DFT results

According to r2SCAN+U, CuSeO4 (C222_1) has a nearest neighbours (Se–O) of 1.64 Å and a nearest neighbours (Cu–O) of 1.93 Å. At the r2SCAN+rVV10 level, NbHTeS (R3m) shows a distance to the next valence band of 0.35 eV.